First-principles data

| crystal | space group | functional | remark | formation energy [eV per atom] |
|---|---|---|---|---|
| RbKHgSb | P-3m1 | DFT (PBEsol) | - | -0.27 |
| monoclinic BeSnPbSe3 | P21/m | DFT (PBEsol) | - | -0.49 |
| orthorhombic AlAg3F8 | C222 | r2SCAN-L | doubtful: it includes the strain energy of another functional's geometry | -1.99 |
| Rb4CdAs2 | R-3m | hybrid DFT (HSE06) | - | -0.45 |
| TiMo2Al2 | P4/mbm | SevenNet-l3i5 (machine-learned potential) | doubtful: it relaxed to a cell whose proportions differ from the given one's by over 8% | -0.11 |
| orthorhombic Ni4VNb | Pmmn | DFT (PBEsol) | - | -0.25 |
| tetragonal Cr2B | I4/mcm | hybrid DFT (HSE06) | doubtful: it includes the strain energy of another functional's geometry | 0.34 |
| tetragonal SnIn4Ag3 | P4mm | DFT (PBEsol) | - | 0.01 |